Compound  Symmetry  Theory  Remark  Calculated band gap [eV]  expt.
cubic Yb4Mg4Fe3H22  P-43m  HSE  -  1.92  -
ZrPd4Au4  I4/mmm  HSE  -  0.00  -
orthorhombic RbYZnS3  Cmcm  r2SCAN+rVV10  -  3.01  -
monoclinic BaErFe4O7  C2  HSE  4f levels left out  1.95  -
monoclinic CrHCl4  C2/c  HSE  -  4.11  -
tetragonal Sr2Ti2Sb2OF2  I4/mmm  HSE  -  0.00  -
tetragonal CaPd8Pt4  I4/mmm  r²SCAN  -  0.00  -
Y5SbTe4  I4/mmm  HSE  -  0.00  -
monoclinic ZrTaPt4  C2/m  r²SCAN  -  0.00  -
rhombohedral Na3LiAg4Cl8  R-3m  HSE  -  4.05  -
tetragonal Dy2CdGe2  P4/mbm  HSE  4f levels left out  0.00  -
trigonal LuAgSe2  P-3m1  HSE  -  2.04  -
rhombohedral Li3Cu3MnO8  R-3m  r2SCAN+U  -  1.21  -
chalcopyrite CdSiAs2  -  HSE  -  1.43  band gap 1.55 eV (chalcopyrite)
triclinic CsCuIBr6  P1  HSE  -  2.02  -
monoclinic C10H10CuN4O6  P21/c  HSE  -  3.75  -
monoclinic SrEuI4  P2/m  HSE  -  3.20  -
triclinic C44H32  P-1  HSE  -  1.48  -
Li2CrZr2S6  C2/m  HSE  -  0.00  -
monoclinic Sc8RhPd2  C2/m  r²SCAN  -  0.00  -
triclinic AgCo2F12  P-1  HSE  -  1.84  -
rhombohedral SrPdF6  R-3  HSE  -  4.35  -
Rb3LaSc2Se6  C2/m  r2SCAN+rVV10  -  2.02  -
trigonal LaYO2(CN2)  P3m1  HSE  -  5.12  -
monoclinic ZnCrF5  C2/c  HSE  -  4.75  -
tetragonal Tm2Au2Sn  P42/mnm  HSE  4f levels left out  0.00  -
BiAuIn4Se8  R3m  r2SCAN+rVV10  -  0.16  -
ZnCoF5  P-1  HSE  -  3.69  -
orthorhombic Ir6ZnGa5  Immm  r²SCAN  -  0.00  -
monoclinic SrSe2  C2/c  HSE  -  1.44  -
orthorhombic CrRuAs  Pnma  HSE  -  0.17  -
tetragonal LiUAsN  P4/nmm  HSE  -  0.00  -